Calculated properties

Formula; Space group; Method; Least principal strain coefficient in a field along the polar axis [pC/N]; Largest coupling of a shear thickness vibration [%]; Largest transverse coefficient e31,f of a clamped film [C/m²]; Largest harvesting figure e31,f²/ε [GPa]
Ba2BiO2(AsO4); Cmc21; PBEsol; -0.6; 3.1; 0.41; 1.5
BeSnF4 (beryllium tin fluoride); No. 31; PBEsol; 3.2; 38.1; 0.46; 3.1
lithium tetrafluoroborate (LiBF4); No. 31; PBEsol; -7.3; 5.2; 0.33; 1.9